Calculated properties

Task: estimate the PBEsol+D3(BJ)-ATM result for Va(Si)[0] (site 4 of 6) in orthorhombic C₇GeSi₈ (Pmm2, No. 25) (32-site supercell).
Answer: DOS within ~0.4 eV of EF 0.163 states/eV per atom

Task: estimate the r2SCAN meta-GGA result for a sheet of S₂Ta.
Answer: DOS within ~0.4 eV of EF 0.446 states/eV per atom

Task: estimate the DFT (PBEsol) result for Ta(Ti) in monoclinic Al₈Mo₂Ti (Cm, No. 8) (1 in every 5 substituted).
Answer: DOS within ~0.4 eV of EF 0.423 states/eV per atom

Task: estimate the DFT (PBEsol) result for a neutral Ti vacancy (site 2 of 7) in Ti13Co2 (P-1) (30-atom cell).
Answer: DOS within ~0.4 eV of EF 1.389 states/eV per atom

Q: What does DFT (PBEsol) give for Re(Mo) in trigonal CMoV (P3m1, No. 156) (25% Re-doped)?
A: The DOS within ~0.4 eV of EF is 0.485 states/eV per atom.

Q: What does DFT-LDA give for Va(Rh)[0] (11-fold site) in rhombohedral Ga₄Rh₃ (R3̄m, No. 166) (28-site supercell)?
A: The DOS within ~0.4 eV of EF is 0.421 states/eV per atom.

Q: What does MGGAC give for a neutral H interstitial in ScFe5Ga7 (Imm2) (26-atom cell)?
A: The DOS within ~0.4 eV of EF is 0.400 states/eV per atom, the degree of spin polarisation around EF is -23.16 %, the net spin magnetic moment per cell is 23.14 μ_B and the highest spin moment of any atom is 2.727 μ_B.

Q: What does GAM give for Mn(Ru) in hexagonal PtRu₃ (P6₃/mmc, No. 194) (16.7% Mn-doped)?
A: The DOS within ~0.4 eV of EF is 1.111 states/eV per atom, the degree of spin polarisation around EF is 11.79 %, the net spin magnetic moment per cell is 1.758 μ_B and the highest spin moment of any atom is 3.543 μ_B.

Task: estimate the DFT (PBEsol) result for Fe substituting for Co (6-fold site) in Mg2LaCo9 (R-3m) (3.7% Fe).
Answer: DOS within ~0.4 eV of EF 1.219 states/eV per atom, degree of spin polarisation around EF -61.70 %, net spin magnetic moment per cell 38.07 μ_B and highest spin moment of any atom 2.291 μ_B

Q: What does DFT (PBEsol) give for P(N) (site 5 of 5) in tetragonal C₂Hf₄N₅Zr₃ (I4mm, No. 107) (20% P-doped)?
A: The DOS within ~0.4 eV of EF is 0.290 states/eV per atom.

Q: What does DFT (PBEsol) give for orthorhombic Hf₄N₂Si (Cmcm, No. 63)?
A: The DOS within ~0.4 eV of EF is 0.371 states/eV per atom.

Task: estimate the HSE03 result for hexagonal N₆VW₅ (P6̄m2, No. 187).
Answer: DOS within ~0.4 eV of EF 0.433 states/eV per atom

Task: estimate the optB88-vdW result for tetragonal Al₅Rh (I4/mcm, No. 140).
Answer: DOS within ~0.4 eV of EF 0.324 states/eV per atom

Q: What does r2SCAN meta-GGA give for tetragonal Ge₃SrZn₄ (P4/mmm, No. 123)?
A: The DOS within ~0.4 eV of EF is 0.203 states/eV per atom.

Q: What does DFT (PBEsol) give for Pt(Ag) in tetragonal AgAu₅ (P4/mmm, No. 123) (1 in every 4 substituted)?
A: The DOS within ~0.4 eV of EF is 0.308 states/eV per atom.

Task: estimate the DFT (PBEsol) result for Pt(Mn) in cubic AlMn (Pm3̄m, No. 221) (6.25% Pt-doped).
Answer: DOS within ~0.4 eV of EF 0.936 states/eV per atom, degree of spin polarisation around EF -74.33 %, net spin magnetic moment per cell 26.57 μ_B and highest spin moment of any atom 1.935 μ_B